First-principles data

We ran GGA-PBEsol on Gd_In in c-In2O3 (In(C2) site, q = 0) and found that its on-site force constant of Gd (softest direction) is 14.2 eV/Å², its on-site force constant of Gd (intermediate direction) is 17.1 eV/Å² and its on-site force constant of Gd (stiffest direction) is 18.5 eV/Å².